{"formula": "platinum germanide (PtGe2)", "sg": "Pnnm", "xc": "PBEsol+SOC", "T_c (μ* = 0.10) [K]": 0.40, "T_c (μ* = 0.16) [K]": 0.00}
{"formula": "Ir", "sg": "P6_3/mmc", "xc": "PBEsol+SOC", "T_c (μ* = 0.10) [K]": 1.7, "T_c (μ* = 0.16) [K]": 0.39}
{"formula": "CaMgGa", "sg": "P-62m", "xc": "DFT (r2SCAN)", "T_c (μ* = 0.10) [K]": 0.32, "T_c (μ* = 0.16) [K]": 0.00}
{"formula": "Co2PdTe4", "sg": "Fd-3m", "xc": "PBEsol+SOC", "T_c (μ* = 0.10) [K]": 0.00, "T_c (μ* = 0.16) [K]": 0.00}
{"formula": "thorium copper silicide (ThCu2Si2)", "sg": "I4/mmm", "xc": "DFT (r2SCAN)", "T_c (μ* = 0.10) [K]": 0.00, "T_c (μ* = 0.16) [K]": 0.00}
{"formula": "zirconium nitride (Zr8N5)", "sg": "P-4m2", "xc": "DFT (r2SCAN)", "T_c (μ* = 0.10) [K]": 1.0, "T_c (μ* = 0.16) [K]": 0.14}
{"formula": "La3Ga intermetallic", "sg": "Pm-3m", "xc": "DFT (r2SCAN)", "T_c (μ* = 0.10) [K]": 18, "T_c (μ* = 0.16) [K]": 15}
{"formula": "L21 Pd2HfIn", "xc": "DFT (r2SCAN)", "T_c (μ* = 0.10) [K]": 4.0, "T_c (μ* = 0.16) [K]": 2.4}
{"formula": "ordered Ta0.5Nb0.5Mn", "sg": "P4/mmm", "xc": "DFT (r2SCAN)", "T_c (μ* = 0.10) [K]": 0.00, "T_c (μ* = 0.16) [K]": 0.00}
{"formula": "nickel zirconium antimonide (Ni2ZrSb)", "sg": "P6_3/mmc", "xc": "PBEsol+SOC", "T_c (μ* = 0.10) [K]": 1.0, "T_c (μ* = 0.16) [K]": 0.20}
{"formula": "lanthanum platinum germanide (LaPtGe2)", "sg": "Cmcm", "xc": "DFT (r2SCAN)", "T_c (μ* = 0.10) [K]": 1.6, "T_c (μ* = 0.16) [K]": 0.50}
{"formula": "lanthanum magnesium phosphide (La6Mg23P)", "sg": "Fm-3m", "xc": "DFT (r2SCAN)", "T_c (μ* = 0.10) [K]": 1.4, "T_c (μ* = 0.16) [K]": 0.40}
{"formula": "θ-CuAl2", "sg": "I4/mcm", "xc": "DFT (r2SCAN)", "T_c (μ* = 0.10) [K]": 1.0, "T_c (μ* = 0.16) [K]": 0.14}
{"formula": "Sc3MgCu2 intermetallic", "sg": "P4/mmm", "xc": "DFT (r2SCAN)", "T_c (μ* = 0.10) [K]": 1.3, "T_c (μ* = 0.16) [K]": 0.44}
{"formula": "indium titanium nitride (InTi4N3)", "sg": "P6_3/mmc", "xc": "DFT (r2SCAN)", "T_c (μ* = 0.10) [K]": 0.00, "T_c (μ* = 0.16) [K]": 0.00}
{"formula": "scandium platinum germanide (ScPtGe)", "sg": "Pnma", "xc": "DFT (r2SCAN)", "T_c (μ* = 0.10) [K]": 1.1, "T_c (μ* = 0.16) [K]": 0.26}
{"formula": "LiRh3 intermetallic", "sg": "Imm2", "xc": "DFT (r2SCAN)", "T_c (μ* = 0.10) [K]": 0.98, "T_c (μ* = 0.16) [K]": 0.14}
{"formula": "Pt2CuAl intermetallic", "sg": "P4/mmm", "xc": "DFT (r2SCAN)", "T_c (μ* = 0.10) [K]": 0.00, "T_c (μ* = 0.16) [K]": 0.00}
{"formula": "CrB-type HfAl", "xc": "DFT (r2SCAN)", "T_c (μ* = 0.10) [K]": 0.88, "T_c (μ* = 0.16) [K]": 0.17}
{"formula": "Y2Rh3Ga", "sg": "R-3m", "xc": "DFT (r2SCAN)", "T_c (μ* = 0.10) [K]": 0.19, "T_c (μ* = 0.16) [K]": 0.00}
{"formula": "LaAg2", "sg": "Imma", "xc": "DFT (r2SCAN)", "T_c (μ* = 0.10) [K]": 1.5, "T_c (μ* = 0.16) [K]": 0.57}
{"formula": "BaAg intermetallic", "sg": "Pnma", "xc": "DFT (r2SCAN)", "T_c (μ* = 0.10) [K]": 0.00, "T_c (μ* = 0.16) [K]": 0.00}
{"formula": "ScPtIn intermetallic", "sg": "P-62m", "xc": "PBEsol+SOC", "T_c (μ* = 0.10) [K]": 1.9, "T_c (μ* = 0.16) [K]": 0.71}
{"formula": "LaRh2Ga2", "sg": "P4/nmm", "xc": "DFT (r2SCAN)", "T_c (μ* = 0.10) [K]": 4.3, "T_c (μ* = 0.16) [K]": 2.8}
{"formula": "ZrRhIn5 intermetallic", "sg": "P4/mmm", "xc": "DFT (r2SCAN)", "T_c (μ* = 0.10) [K]": 0.80, "T_c (μ* = 0.16) [K]": 0.15}
{"formula": "MoSi2-type Ti2Zn", "xc": "DFT (r2SCAN)", "T_c (μ* = 0.10) [K]": 4.4, "T_c (μ* = 0.16) [K]": 1.9}
{"formula": "hafnium molybdenum phosphide (HfMoP)", "sg": "P-62m", "xc": "PBEsol+SOC", "T_c (μ* = 0.10) [K]": 0.00, "T_c (μ* = 0.16) [K]": 0.00}
{"formula": "SrPd2SnSi", "sg": "P4/nmm", "xc": "DFT (r2SCAN)", "T_c (μ* = 0.10) [K]": 3.0, "T_c (μ* = 0.16) [K]": 1.5}
{"formula": "Ta2N", "sg": "P-31m", "xc": "DFT (r2SCAN)", "T_c (μ* = 0.10) [K]": 0.76, "T_c (μ* = 0.16) [K]": 0.12}
{"formula": "LaMgPd", "sg": "P-62m", "xc": "DFT (r2SCAN)", "T_c (μ* = 0.10) [K]": 2.0, "T_c (μ* = 0.16) [K]": 0.79}
{"formula": "fluorite-type PtSn2", "sg": "Fm-3m", "xc": "PBEsol+SOC", "T_c (μ* = 0.10) [K]": 0.19, "T_c (μ* = 0.16) [K]": 0.00}
{"formula": "YNiGa2 intermetallic", "sg": "Cmcm", "xc": "DFT (r2SCAN)", "T_c (μ* = 0.10) [K]": 0.00, "T_c (μ* = 0.16) [K]": 0.00}